Simulation summary

formula  space group  system  functional  remark  result
LiMg(NH3)2(BH4)3  P63/m  electrons  HSE06 with spin–orbit coupling  -  maximum PF/τ at 300 K with a Seebeck coefficient of at least 100 μV/K in magnitude 3.5 ×10¹⁰ W/(m K² s)
SrCuSF  P4/nmm  holes  r2SCAN with spin–orbit coupling  -  highest power factor normalised by the relaxation time at 300 K 15 ×10¹⁰ W/(m K² s); highest power factor normalised by the relaxation time at 600 K 28 ×10¹⁰ W/(m K² s); highest power factor normalised by the relaxation time at 900 K 36 ×10¹⁰ W/(m K² s)
KLaO2  No. 166  free holes  HSE06 with spin–orbit coupling  -  highest power factor normalised by the relaxation time at 300 K 22 ×10¹⁰ W/(m K² s); highest power factor normalised by the relaxation time at 600 K 32 ×10¹⁰ W/(m K² s); highest power factor normalised by the relaxation time at 900 K 35 ×10¹⁰ W/(m K² s)
YCuSnSe2S  Cmcm  electrons  HSE06 with spin–orbit coupling  -  highest power factor normalised by the relaxation time at 300 K 28 ×10¹⁰ W/(m K² s); highest power factor normalised by the relaxation time at 600 K 54 ×10¹⁰ W/(m K² s); highest power factor normalised by the relaxation time at 900 K 72 ×10¹⁰ W/(m K² s)
Ge3Sb4O12  No. 220  free holes  r2SCAN with spin–orbit coupling  -  highest power factor normalised by the relaxation time at 300 K 8.3 ×10¹⁰ W/(m K² s); highest power factor normalised by the relaxation time at 600 K 8.4 ×10¹⁰ W/(m K² s); highest power factor normalised by the relaxation time at 900 K 8.3 ×10¹⁰ W/(m K² s)
SrZrTeO6  No. 163  conduction-band electrons  HSE06 with spin–orbit coupling  -  maximum PF/τ at 300 K with a Seebeck coefficient of at least 100 μV/K in magnitude 6.7 ×10¹⁰ W/(m K² s)
BaGaNbO5  No. 15  conduction-band electrons  r2SCAN with spin–orbit coupling  -  highest power factor normalised by the relaxation time at 300 K 13 ×10¹⁰ W/(m K² s); highest power factor normalised by the relaxation time at 600 K 30 ×10¹⁰ W/(m K² s); highest power factor normalised by the relaxation time at 900 K 46 ×10¹⁰ W/(m K² s)
ordered ZnTe0.5Se0.5  No. 8  conduction-band electrons  r2SCAN with spin–orbit coupling  -  highest power factor normalised by the relaxation time at 300 K 1.4 ×10¹⁰ W/(m K² s); highest power factor normalised by the relaxation time at 600 K 4.4 ×10¹⁰ W/(m K² s); highest power factor normalised by the relaxation time at 900 K 12 ×10¹⁰ W/(m K² s)
zirconium trisulphide  No. 11  conduction-band electrons  r2SCAN with spin–orbit coupling  -  maximum PF/τ at 600 K with a Seebeck coefficient of at least 100 μV/K in magnitude 16 ×10¹⁰ W/(m K² s)
CuGePS  No. 160  conduction-band electrons  HSE06 with spin–orbit coupling  -  highest power factor normalised by the relaxation time at 300 K 12 ×10¹⁰ W/(m K² s); highest power factor normalised by the relaxation time at 600 K 39 ×10¹⁰ W/(m K² s); highest power factor normalised by the relaxation time at 900 K 82 ×10¹⁰ W/(m K² s)
BiSb7Te12  No. 12  conduction-band electrons  r2SCAN with spin–orbit coupling  The undoped crystal's own electrons and holes change the coefficient by 10 μV/K or more up to 10¹⁸ per cm³ at 300 K, up to 10¹⁹ at 600 K and up to 10²⁰ at 900 K, and the second set's often at heavier doping and lower temperature too. Those values, of which some even have their sign reversed, hang on the gap, and on giving electrons and holes the same relaxation time. r2SCAN usually makes a gap too narrow. In the DFT code and without spin-orbit coupling, HSE06 gives these bands a gap of 0.48 eV  highest power factor normalised by the relaxation time at 300 K 6.1 ×10¹⁰ W/(m K² s); highest power factor normalised by the relaxation time at 600 K 12 ×10¹⁰ W/(m K² s); highest power factor normalised by the relaxation time at 900 K 15 ×10¹⁰ W/(m K² s)
Sc6MoO12  No. 148  free holes  r2SCAN with spin–orbit coupling  -  highest power factor normalised by the relaxation time at 300 K 18 ×10¹⁰ W/(m K² s); highest power factor normalised by the relaxation time at 600 K 25 ×10¹⁰ W/(m K² s); highest power factor normalised by the relaxation time at 900 K 28 ×10¹⁰ W/(m K² s)